Simulation summary

Task: estimate the HISS result for Cu₂Sc₂SeSTe₂ (C2) (constrained to the Cu₂Ga₂SeSTe₂ lattice).
Answer: calculated E_gap 1.6 eV

Q: What does HSE06 give for TiVC (Cm)?
A: The calculated E_gap is 0.0 eV.